formula, system, method, remark, "core-level Mo 3d5/2 binding energy (from the Fermi level, calibrated to one measured line) [eV]", core-level Mo 3d5/2 binding-energy shift (relative to the substrate's own line) [eV]
bare Mo(110) surface, "surface Mo atom (bonded to H and 10 Mo, and to 2 C of the adsorbate; 0.1 Å above the adsorbate-free surface's top heavy atom) beside reacted EtI (split into C2H5 (on Mo) and I (on Mo)), adsorbate coverage of 0.89 per nm²", PBEsol ΔSCF on r²SCAN+rVV10 geometries, "its lab check passed, but had no case like this; other products may be lower", 227.86, -0.04